Task: estimate the DFT (PBEsol) result for calcium replacing barium (Ca_Ba) in tetragonal BaSn2Ge2 (space group I4/mmm) (1 of 5 replaced) (remark: doubtful).
Answer: substitutional energy 0.99 eV

Q: What does r2SCAN+SOC give for aluminum replacing silicon (Al_Si) (next to 5 Ni and 4 Pt) in tetragonal PtNi3Si2 (space group P4mm) (1 of 8 replaced) (remark: doubtful: it includes the strain energy of another functional's geometry)?
A: The substitutional energy is -0.12 eV.

Task: estimate the HSE06 hybrid DFT result for Li substituting for Al in chalcopyrite AgAlS2 (space group I-42d) (1 in 10) (remark: doubtful: a missing or small moment may come from starting with too little spin, or none).
Answer: substitutional energy 3.70 eV

Task: estimate the r2SCAN+rVV10 result for gold replacing rhodium (Au_Rh) in cubic ZrRh3B (space group Pm-3m) (1 of 24 replaced).
Answer: substitutional energy 2.71 eV

Task: estimate the r2SCAN meta-GGA result for calcium replacing platinum (Ca_Pt) in tetragonal Pt2Si (diplatinum silicide) (space group I4/mmm) (1 of 16 replaced).
Answer: substitutional energy 1.99 eV

Task: estimate the HSE06 hybrid DFT result for tungsten replacing chromium (W_Cr) in tetragonal Hf2CrSi2 (space group P4/mbm) (1 of 6 replaced).
Answer: substitutional energy -1.30 eV

Task: estimate the r2SCAN meta-GGA result for antimony replacing tin (Sb_Sn) in cubic IrSn2 (space group Fm-3m) (1 of 16 replaced).
Answer: substitutional energy 0.06 eV

Task: estimate the r2SCAN+SOC result for P substituting for As in MgPd7As2Te2 (space group I4/mmm) (1 in 4) (remark: doubtful: it includes the strain energy of another functional's geometry).
Answer: substitutional energy -0.29 eV

Task: estimate the HSE06 hybrid DFT result for substitutional K on the Rb site in Cs<sub>3</sub>RbBr<sub>4</sub> (space group I4/mmm, No. 139) (1 in every 5 substituted).
Answer: substitutional energy 0.09 eV

Q: What does PET-MAD-S 1.6 (machine-learned potential) give for thallium replacing aluminum (Tl_Al) in tetragonal Sc2AlSi2 (space group P4/mbm) (1 of 6 replaced)?
A: The substitutional energy is 1.34 eV.

Task: estimate the HSE06+D3(BJ) result for Be substituting for Se (site 3 of 3) in HfSe3 (space group P21/m) (1 in 24) (remark: doubtful: it includes the strain energy of another functional's geometry).
Answer: substitutional energy 2.17 eV

Task: estimate the BEEF-vdW result for arsenic replacing tellurium (As_Te) in monoclinic ordered Cd0.5Zn0.5Se0.75Te0.25 (space group C2) (1 of 4 replaced).
Answer: substitutional energy 1.49 eV

Task: estimate the r2SCAN meta-GGA result for lanthanum replacing yttrium (La_Y) in cubic YGa3 (space group Pm-3m) (1 of 8 replaced).
Answer: substitutional energy 0.39 eV

Task: estimate the DFT (PBEsol) result for copper replacing nickel (Cu_Ni) (6-fold site) in monoclinic Sr2CaNi7B2 (space group C2/m) (1 of 21 replaced).
Answer: substitutional energy 0.05 eV

Q: What does DFT-LDA give for lanthanum replacing scandium (La_Sc) (14-fold site) in tetragonal Sc3VRu4 (space group P4/mmm) (1 of 12 replaced) (remark: doubtful: it includes the strain energy of another functional's geometry)?
A: The substitutional energy is 1.87 eV.

Task: estimate the HSE06 hybrid DFT result for aluminum replacing silicon (Al_Si) in orthorhombic Hf4SiN2 (space group Cmcm) (1 of 4 replaced).
Answer: substitutional energy 1.09 eV

Task: estimate the HSE06 hybrid DFT result for Li substituting for Mg in Sr4Mg3 (space group Cmmm) (1 in 12).
Answer: substitutional energy 0.09 eV

Q: What does AM05 give for manganese replacing vanadium (Mn_V) in trigonal NbVP (space group P31m) (1 of 9 replaced) (remark: doubtful: it includes the strain energy of another functional's geometry)?
A: The substitutional energy is 0.21 eV.

Task: estimate the DFT (PBEsol) result for barium replacing strontium (Ba_Sr) (18-fold site) in monoclinic Sr3Ag9In2 (space group C2/m) (1 of 6 replaced).
Answer: substitutional energy -0.10 eV

Q: What does HSE06 hybrid DFT give for copper replacing iron (Cu_Fe) in tetragonal ScFeSi (space group P4/nmm) (1 of 8 replaced)?
A: The substitutional energy is -0.54 eV.

Q: What does vdW-DF-cx give for iron replacing magnesium (Fe_Mg) in cubic Ca3MgN (space group Pm-3m) (1 of 8 replaced) (remark: doubtful: it includes the strain energy of another functional's geometry)?
A: The substitutional energy is 2.25 eV.

Q: What does HSE06 hybrid DFT give for lithium replacing silicon (Li_Si) in beta-silicon nitride (1 of 18 replaced) (remark: doubtful: it includes the strain energy of another functional's geometry)?
A: The substitutional energy is 8.25 eV.

Task: estimate the PET-OMat-S (machine-learned potential) result for cobalt replacing iron (Co_Fe) in cubic Hf2FeIr (space group Fm-3m) (1 of 8 replaced).
Answer: substitutional energy -0.11 eV

Q: What does DFT (PBEsol) give for tantalum replacing niobium (Ta_Nb) in tetragonal Zr3NbCu2 (space group P4/mmm) (1 of 4 replaced)?
A: The substitutional energy is 0.09 eV.